Computed values

With DFT (r2SCAN), we obtain for H interstitial near the amorphous HfO2/amorphous Al2O3 interface (4.5 Å inside a-HfO2 from interface 2, coordinated by 1 O (q = +1) or 2 Hf (q = -1)) (remark: one site in one model; shallow levels aren't counted) an equilibrium charge state for E_F = E_VBM of a-HfO2 of 1 e and an equilibrium defect charge in the n-type limit, E_F = E_C of amorphous HfO2 of -1 e.
Calculations on V_O–H complex near the a-HfO2/a-SiO2 interface (0.3 angstroms inside the HfO2 (amorphous) from interface 1) with DFT (r2SCAN) (remark: one site in one model; shallow levels aren't counted; the passivant doesn't stay bonded at the defect; includes a wider rearrangement of the stack; its depth differs with its charge) yield an equilibrium charge state for E_F = E_VBM of a-HfO2 of 3 e and an equilibrium defect charge in the n-type limit, E_F = E_C of amorphous HfO2 of -1 e.